Hg6SSe5 in C2, no. 5, iodine replacing selenium (site 2 of 3), 1 in every 15 substituted by PET-OMat-S+D3(BJ) (machine-learned potential) → substitution energy -0.19 eV
ordered YOBr0.5I0.5 in P4mm, no. 99, tellurium replacing bromine, 1 in every 4 substituted by r2SCAN+D3(BJ) (remark: doubtful: differences from other cells or methods may come from unequal k-meshes, smearings or other settings) → maximum site-projected spin moment 0.645 Bohr magnetons
Al6P5As in C2 by HSE06 → Debye temperature from elastic constants 527.0 K
Mg-Pd-Au-Bi compound Mg2Pd4AuBi in R-3m, no. 166 by r2SCAN → unit-cell edge length a 4.550 angstrom, c-axis length 22.84 angstrom
GeGa2Te4 in I-4, no. 82 by PET-MAD-S 1.6 (machine-learned potential) (remark: doubtful: the cell is unstable against strain in DFT) → elastic constant C11 36.19 GPa, elastic constant C12 18.03 GPa, elastic constant C13 22.09 GPa, elastic constant C33 31.11 GPa, elastic constant C44 5.41 GPa
Zr-Ti-Zn compound Zr4TiZn in Cmmm, no. 65, neutral titanium antisite on the zinc site, supercell of 36 atoms by PBEsol → density of states within about 0.4 eV of the Fermi energy 1.272 states/eV per atom
GaAlSbP in Pm by SevenNet-0 (machine-learned potential) → incompressibility 60 GPa
Ca3Mg4Y2 in P-3m1 by PBEsol → ΔEf -0.02 eV per atom
V2MgO2F8, 2D form by HSE06 → VBM depth below vacuum 11.21 eV
Hf4CuZn3 in P4/mmm, neutral Cu-on-Hf antisite (14-fold site), 32-atom cell by r2SCAN → density of states within about 0.4 eV of the Fermi energy 0.643 states/eV per atom
V-Cr compound V3Cr2 in I4/mmm, no. 139, (001) surface, thickness t = 7.3 Å by BEEF-vdW → workfunction 4.06 eV
TaSnPt2Se8 in Pm, neutral Se vacancy (site 5 of 8), 24-atom cell, from the pure elements by MACE-MPA-0 (machine-learned potential) (remark: doubtful: it includes the strain energy of another functional's geometry) → formation enthalpy 1.53 eV
tungsten cobalt nickel silicide WCo4NiSi9 in R3m, no. 160, neutral nickel self-interstitial, supercell of 45 atoms by r2SCAN → density of states within about 0.4 eV of the Fermi energy 0.304 states/eV per atom
ReTe2 in P-1 by r2SCAN+rVV10+SOC → calculated smallest direct gap 0.837 eV
cobalt platinum oxide CoPtO4 in I4_1md, no. 109 by r2SCAN (remark: doubtful) → spin polarization near EF -44.58 %
Mn-Fe-Pd-Ni compound Mn2FePd3Ni6 in Amm2, no. 38, neutral nickel vacancy (next to 2 Fe, 2 Mn, 4 Ni and 4 Pd), 24-atom supercell, referenced to the pure elements by MACE-MPA-0 (machine-learned potential) → formation enthalpy 1.45 eV